First-principles data

Formula  System  Method  Remark  Result
amorphous SiO2 with 4.1 OH per nm²  reaction Ru(PhEt)(Et-chd) → Ru(PhEt)* + Et-chd (Ru(PhEt)(Et-chd) = (1-ethyl-1,4-cyclohexadiene)(ethylbenzene)ruthenium) at a full inhibitor layer of acetic acid (bound by AcOH + OH* → C2H3O2* + H2O; 3.4 per nm²), 1.45 nm² cell, gas at 10 Pa  transition-state theory on optB88-vdW//r2SCAN+rVV10  not checked against measurements; from a constrained structure, not a true saddle; one patch of a glass that a learned potential made; the constraint may raise the top; the slab has a lower form; the true top may be higher; with estimated vibrations  log10 of the net rate per site in s⁻¹ at 150 °C, ignoring competing reactions -25.7; log10 of the net rate per site in s⁻¹ at 250 °C, ignoring competing reactions -21.2; log10 of the net rate per site in s⁻¹ at 350 °C, ignoring competing reactions -18.1
α-In2Se3 homobilayer in the AbBcA BaCcB configuration with both tetrahedrally coordinated sides at the outer surfaces  8 GPa pressure applied perpendicular to the layers, first letter is the lowest site, anion sites in capitals  rev-vdW-DF2  not checked against measurements; rough, as the gap is nearly or fully closed; a layer's own planes slip at some shifts, so it may keep its form only by symmetry; the stacking is a saddle in r2SCAN+rVV10 once the layers' own planes may shear  dipole potential step (upper vacuum relative to lower vacuum) 77.2 mV; rigid-layer shear mode frequency 27.4 cm^-1; wavenumber of the rigid-layer breathing mode 47.9 cm^-1; electrostatic potential offset Δφ of the upper layer relative to the lower (averaged over atomic positions) 77.8 mV
fluorinated (10-10)-oriented wurtzite ZnO, fluorine areal density 11.9×10¹⁴ cm⁻²  ligand transfer F* + SiCl3(CH3) → Cl* + SiFCl2(CH3), which hands Cl to a top Zn atom (originally bonded to 4 F and 1 O), 1.34 nm² surface cell  rev-vdW-DF2//r2SCAN+rVV10  not checked against measurements; the surface is metastable, as it has a lower form  adsorption energy before reaction (negative if bound) -0.43 eV; net reaction energy including product desorption, relative to the separated reactants -0.99 eV; ΔE from separated reactants to adsorbed products, prior to desorption -0.76 eV; product desorption energy -0.23 eV
clean tungsten (110) surface  HfI4 adsorbed on a full inhibitor layer of acetylacetone (enol) (bound by Hacac → C5H7O2* + ½ H2; 2.7 per nm²), less one molecule per cell,, 1.48 nm² supercell, gas pressure 10 Pa  transition-state theory on optB88-vdW//r2SCAN+rVV10  not checked against measurements; with estimated vibrations  log10 of the equilibrium site occupancy (fraction of sites) by the intact molecule at 250 °C, neglecting reactions 0.0
amorphous-phase In2O3  In atom (bonded to 5 O; 3.04 Å from the defect) at interstitial H (charge -1; as a hydroxyl; nearest metals In at 2.7 Å, In at 2.8 Å, In at 2.9 Å, In at 3.0 Å and In at 3.1 Å)  LAK on r2SCAN geometries  such values missed their lab check, which had only other elements; a learned potential made the glass; it may ionize in a larger cell; metals trap two of the electrons, and in HSE06 such forms are almost never as stable as charge +1; the sign means little, as η is near 1  quadrupole coupling constant C_Q of ¹¹⁵In -138 MHz
clean (100)-oriented TiN surface  reaction RuO4 → RuO3* + O* at a full inhibitor layer of isopropanol (bound by iPrOH → C3H7O* + ½ H2; 5.0 per nm²), less one molecule per cell,, 1.78 nm² supercell, gas pressure 10 Pa  transition-state theory on optB88-vdW//r2SCAN+rVV10  not checked against measurements; from a constrained structure, not a true saddle; its electronic state is in doubt; with estimated vibrations  log10 of the reactive sticking coefficient at 250 °C 0.0
hydrolysis of the Si–Cl bond of SiCl(OH)2-Cl in water  3 additional explicit water molecules, pure water, associative mechanism  ωB97M-V/SMD//B3LYP-D4  this method missed its lab check  electronic complexation energy (reactant complex minus separated reactants) -43.4 kJ mol⁻¹; ΔE‡_el (separated reactants → TS1, Si-O bond formation) -21.1 kJ mol⁻¹; E_elec rel. to isolated reactants (INT, adduct) -35.6 kJ mol⁻¹; Eel(product complex) − Eel(separated reactants) -75.6 kJ mol⁻¹
fluorinated (-111) surface of monoclinic HfO2 with 18.3 F atoms per nm²  ligand transfer F* + SiCl4 → Cl* + SiFCl3, which hands Cl to a top Hf atom (originally bonded to 5 F and 3 O), 1.31 nm² surface cell  RPBE//r2SCAN+rVV10  not checked against measurements; the starting site has a lower form; the surface is metastable, as it has a lower form  adsorption energy before reaction (negative if bound) 0.33 eV; ΔE from separated reactants to adsorbed products, prior to desorption 1.31 eV; energy of the separated products relative to the separated reactants, in the most stable surface configuration found 0.10 eV